Relaxed structures from a DFT study of CH2C(CH)CH2 adsorbed on Al-terminated Ni2Al3(10-11)

They can include metastable forms and reference structures, such as a clean host or a free molecule. Learned potentials proposed many of the starting structures, and made any amorphous part.

A slab (Al60C4H5Ni30), relaxed in rev-vdW-DF2 with the first 50 atoms held:
99
Lattice="11.7163 0 0 -5.5533 10.3166 0 0 0 25" pbc="T T F"
Al 5.361 1.13 6
Al 1.908 3.193 6
Al -1.546 5.256 6
Al 6.716 7.32 6
Al 3.262 9.383 6
Al 2.685 0.572 6.107
Al 8.154 1.882 6.054
Al -0.769 2.635 6.107
Al 4.7 3.946 6.054
Al 7.493 4.698 6.107
Al 1.246 6.009 6.054
Al 4.039 6.762 6.107
Al -2.208 8.072 6.054
Al 0.585 8.825 6.107
Al 6.055 10.136 6.054
Ni 9.837 0.777 7.418
Ni 6.383 2.841 7.418
Ni 2.929 4.904 7.418
Ni -0.524 6.967 7.418
Ni -3.978 9.031 7.418
Ni 7.162 0.221 7.528
Ni 3.708 2.284 7.528
Ni 0.254 4.348 7.528
Ni -3.2 6.411 7.528
Ni 5.063 8.474 7.528
Al 2.598 0.427 8.839
Al -0.856 2.49 8.839
Al 7.407 4.553 8.839
Al 3.953 6.617 8.839
Al 0.499 8.68 8.839
Al 5.391 1.179 8.892
Al 8.184 1.932 8.946
Al 1.937 3.243 8.892
Al 4.73 3.995 8.946
Al -1.517 5.306 8.892
Al 1.276 6.059 8.946
Al 6.746 7.369 8.892
Al -2.178 8.122 8.946
Al 3.292 9.433 8.892
Al 6.085 10.185 8.946
Ni 7.074 0.074 10.257
Ni 3.62 2.138 10.257
Ni 0.166 4.201 10.257
Ni -3.287 6.264 10.257
Ni 4.975 8.328 10.257
Ni 0.945 1.582 10.366
Ni 9.207 3.645 10.366
Ni 5.753 5.708 10.366
Ni 2.299 7.771 10.366
Ni -1.155 9.835 10.366
Al 8.092 1.797 11.62
Al 4.658 3.866 11.643
Al 1.179 5.928 11.636
Al 6.015 10.035 11.646
Al 2.598 0.431 11.701
Al -0.849 2.501 11.682
Al 3.967 6.632 11.707
Al -2.27 7.971 11.7
Al 0.498 8.681 11.69
Al 5.41 1.222 11.764
Al 1.963 3.286 11.752
Al 7.436 4.606 11.758
Al -1.493 5.341 11.791
Al 6.774 7.408 11.8
Al 3.315 9.472 11.756
Ni 0.835 1.438 13.145
Ni 9.086 3.439 13.145
Ni -1.234 9.705 13.145
Ni 9.898 0.848 13.233
Ni 2.945 4.983 13.243
Ni 5.673 5.531 13.249
Ni 2.191 7.588 13.153
Ni 6.415 2.898 13.252
Ni -0.517 7.075 13.296
Ni -3.901 9.082 13.325
Al 2.71 0.677 14.443
Al 7.995 1.56 14.38
Al -0.765 2.711 14.427
Al 4.509 3.678 14.411
Al 1.056 5.782 14.419
Al 0.685 8.927 14.422
Al 3.359 9.307 14.449
Al 5.968 9.983 14.434
Al 5.339 1.118 14.481
Al 1.847 3.207 14.456
Al -1.613 5.264 14.502
Al 4.007 6.75 14.467
Al 7.442 4.566 14.592
Al 6.591 7.39 14.567
Al -2.176 8.123 14.672
C 8.641 5.385 15.956
C -3.397 6.702 16.552
H 9.077 4.677 16.684
C 6.957 7.084 16.667
C -2.349 7.673 16.716
H 6.248 6.272 16.858
H -1.355 7.251 16.916
H 6.73 8.018 17.192
H -2.583 8.559 17.317

A slab (Al60C4H5Ni30), relaxed in rev-vdW-DF2 with the first 50 atoms held:
99
Lattice="11.7163 0 0 -5.5533 10.3166 0 0 0 25" pbc="T T F"
Al 5.361 1.13 6
Al 1.908 3.193 6
Al -1.546 5.256 6
Al 6.716 7.32 6
Al 3.262 9.383 6
Al 2.685 0.572 6.107
Al 8.154 1.882 6.054
Al -0.769 2.635 6.107
Al 4.7 3.946 6.054
Al 7.493 4.698 6.107
Al 1.246 6.009 6.054
Al 4.039 6.762 6.107
Al -2.208 8.072 6.054
Al 0.585 8.825 6.107
Al 6.055 10.136 6.054
Ni 9.837 0.777 7.418
Ni 6.383 2.841 7.418
Ni 2.929 4.904 7.418
Ni -0.524 6.967 7.418
Ni -3.978 9.031 7.418
Ni 7.162 0.221 7.528
Ni 3.708 2.284 7.528
Ni 0.254 4.348 7.528
Ni -3.2 6.411 7.528
Ni 5.063 8.474 7.528
Al 2.598 0.427 8.839
Al -0.856 2.49 8.839
Al 7.407 4.553 8.839
Al 3.953 6.617 8.839
Al 0.499 8.68 8.839
Al 5.391 1.179 8.892
Al 8.184 1.932 8.946
Al 1.937 3.243 8.892
Al 4.73 3.995 8.946
Al -1.517 5.306 8.892
Al 1.276 6.059 8.946
Al 6.746 7.369 8.892
Al -2.178 8.122 8.946
Al 3.292 9.433 8.892
Al 6.085 10.185 8.946
Ni 7.074 0.074 10.257
Ni 3.62 2.138 10.257
Ni 0.166 4.201 10.257
Ni -3.287 6.264 10.257
Ni 4.975 8.328 10.257
Ni 0.945 1.582 10.366
Ni 9.207 3.645 10.366
Ni 5.753 5.708 10.366
Ni 2.299 7.771 10.366
Ni -1.155 9.835 10.366
Al 8.119 1.788 11.648
Al 4.638 3.888 11.646
Al -2.234 7.984 11.631
Al 6 10.053 11.64
Al 2.624 0.451 11.7
Al 5.413 1.249 11.739
Al -0.838 2.524 11.731
Al 1.974 3.28 11.749
Al 7.409 4.575 11.705
Al 1.185 5.902 11.673
Al 0.509 8.72 11.733
Al -1.505 5.348 11.757
Al 3.985 6.674 11.768
Al 6.794 7.411 11.751
Al 3.311 9.451 11.829
Ni 2.161 7.6 13.104
Ni 0.844 1.398 13.17
Ni 6.435 2.948 13.249
Ni 9.086 3.45 13.204
Ni 5.63 5.539 13.248
Ni -3.89 9.123 13.214
Ni -1.262 9.645 13.217
Ni 9.898 0.848 13.283
Ni 2.95 4.996 13.263
Ni -0.456 7.015 13.26
Al 2.73 0.659 14.448
Al 5.369 1.115 14.41
Al 7.975 1.57 14.413
Al 1.837 3.208 14.421
Al 4.509 3.665 14.407
Al 7.562 4.815 14.445
Al -1.476 5.187 14.433
Al 6.659 7.359 14.435
Al -2.385 7.739 14.374
Al 5.94 9.88 14.409
Al -0.755 2.636 14.508
Al 1.17 5.862 14.631
Al 3.983 6.738 14.616
Al 0.569 8.805 14.566
Al 3.273 9.328 14.602
C 3.313 7.934 16.124
C 1.944 7.578 16.6
C 1.565 6.211 16.718
C 0.929 8.592 16.657
H 2.379 5.498 16.892
H 4.024 8.098 16.949
H 1.288 9.594 16.913
H -0.01 8.32 17.16
H 0.641 5.985 17.263
